BeAl2SiP4 (space group Pc), B on Si's site / a hydrogen-like model (on r²SCAN's band mass) (remark: a hydrogen-like estimate) / B's acceptor level above the valence-band top 0.09 eV / defect's deepest level, from the nearer band edge 0.09 eV